Calculated properties

| compound | case | functional | remark | CTL (+5/+4) relative to the m-HfO₂ VBM [eV] |
|---|---|---|---|---|
| O vacancy with 2 N in place of 2 O beside it near the interface of monoclinic HfO2(001) on amorphous SiO2 | located in the monoclinic-phase HfO₂, 0.7 Å off interface #1 | DFT (r2SCAN) | one site in one model; a metastable level in HSE06; involves a charge at which two N have bonded as N2 or its anion; the defect moves or rebonds away from this site; the same calculation in HSE06 missed its lab check | 1.29 |